Calculated properties

compound & space group & system & theory & room-temperature resistivity [μΩ·cm] \\
\hline
C3 Mo2 Ta2 & R3m & - & r2SCAN & 51.1 \\
HfCuNi & I4mm & - & PBEsol & 16.2 \\
Al2 Ba1 Pt1 Zn1 & I4mm & - & r2SCAN & 41.8 \\
C1 Ga2 Hf4 N1 & P$\bar{3}$m1 & - & r2SCAN & 30.0 \\
Hf3 Pd2 Ti1 & P4mm & - & PBEsol & 19.4 \\
NbZr3C2N2 & Cmmm & - & r2SCAN & 22.7 \\
Mo3 N4 Ta1 & P$\bar{3}$m1 & - & PBEsol & 15.7 \\
B4 Ti1 Y1 & Pmma & m/n superlattice, m = 2, n = 2 & r2SCAN & 22.1 \\